Calculated properties

- ordered Mg$_{0.75}$Cd$_{0.25}$O (No. 31), mobile electrons: r2SCAN + spin-orbit coupling S at carrier concentration 1e+18 cm⁻³ and T = 900 K -499 μV K⁻¹, S at carrier concentration 1e+19 cm⁻³ and T = 900 K -304 μV K⁻¹, S at carrier concentration 1e+20 cm⁻³ and T = 900 K -130 μV K⁻¹
- ordered MgSiAs$_{0.5}$P$_{1.5}$ (No. 5), free holes: r2SCAN + spin-orbit coupling S at carrier concentration 1e+18 cm⁻³ and T = 600 K 650 μV K⁻¹, S at carrier concentration 1e+19 cm⁻³ and T = 600 K 456 μV K⁻¹, S at carrier concentration 1e+20 cm⁻³ and T = 600 K 285 μV K⁻¹, S at carrier concentration 1e+21 cm⁻³ and T = 600 K 143 μV K⁻¹